## In4Sn4Bi3Sb (space group P-43m)
r2SCAN results
mixing energy relative to InSnBi and InSnSb in the F-43m structure: -0.874 meV atom⁻¹